With DFT (PBEsol), we obtain for Zn5S2Se2Te (I-4m2) (+3% uniaxial strain along [001], other dimensions held) a strain energy Es of 4.848 meV atom⁻¹ and a σ (uniaxial, tension positive) of 2.564 GPa.
Calculations on AuTe2I (Pmma) (-2.4% uniaxial strain along [010], other dimensions held) with DFT (PBEsol) yield a strain energy Es of 5.351 meV atom⁻¹ and a σ (uniaxial, tension positive) of -2.448 GPa.
With PET-OMat-S (machine-learned potential), we obtain for MnFe2PdNi8 (P4mm) (+1.5% uniaxial strain along [001]) a strain energy Es of 1.108 meV atom⁻¹ and a σ (uniaxial, tension positive) of 2.114 GPa.
Calculations on a 2D slab of TaS2 (+1% biaxial strain in its plane) with CHGNet 0.3.0 (machine-learned potential) yield a strain energy Es of 1.764 meV atom⁻¹ and a mean normal membrane stress (tension positive) of 0.780 N/m.